Simulation summary

2H-VSe$_{2}$
functional: HSE06+D3(BJ)
volume: 19 Å³/atom